First-principles data

r²SCAN predicts that Pd₃Co (space group Pmm2) has a formation enthalpy of 0.04 eV per atom.
r²SCAN predicts that Chevrel phase Mo₆NpSe₈ (space group R3̄) has a formation enthalpy of -0.82 eV per atom.
r²SCAN gives ordered Sn₀.₅Ge₀.₅As (space group Ima2) a formation enthalpy of 0.03 eV per atom.
r2SCAN+rVV10 predicts that C₃H₁₀CdCl₃N (space group Pnma) has a formation enthalpy of -0.51 eV per atom.
r²SCAN gives Rh₂Ni₃W (space group Cmmm) a formation enthalpy of -0.07 eV per atom.
r2SCAN+rVV10 gives MgGe2Br6 (space group C2/m) a formation enthalpy of -0.93 eV per atom.
r²SCAN predicts that KBCF6 (space group P21/c) has a formation enthalpy of -2.51 eV per atom.
r²SCAN gives CoPd7 (space group Fm-3m) a formation enthalpy of -0.01 eV per atom.
r²SCAN gives Nb5VRu4 (space group P4/mmm) a formation enthalpy of -0.23 eV per atom.
r2SCAN+rVV10 gives Al₂CaBr₈ (space group C2/m) a formation enthalpy of -1.54 eV per atom.
r2SCAN+U predicts that MnLi₂O₂F (space group P1̄) has a formation enthalpy of -2.49 eV per atom.
r²SCAN gives Y3CoNi8 (space group R-3m) a formation enthalpy of -0.30 eV per atom.
r²SCAN predicts that Al₂PtCo (space group P4/mmm) has a formation enthalpy of -0.79 eV per atom.
r²SCAN gives Al₄Sc₂Ba₆O₁₅ (space group P2/c) a formation enthalpy of -3.32 eV per atom.
r²SCAN gives Na7Al(CO3)2(HCO3)2F4 (space group P-1) a formation enthalpy of -2.14 eV per atom.
r²SCAN gives GdCaNa₂F₈ (space group I4̄m2) a formation enthalpy of -3.48 eV per atom.